Simulation summary

Compound	Functional	Remark	log10 of the effective first-order rate constant in s⁻¹ for 100 Pa of coreactant at 200 °C	log10 of the effective first-order rate constant in s⁻¹ for 100 Pa of coreactant at 300 °C	log10 of the effective first-order rate constant in s⁻¹ for 100 Pa of coreactant at 400 °C
gas-phase reaction VMe4 + NH3 → VMe3(NH2) + CH4	transition-state theory on r2SCAN-D4//PBE0-D3(BJ)	not checked against measurements; the barrier from the reactants' complex may be much higher	-4.3	-3.1	-2.3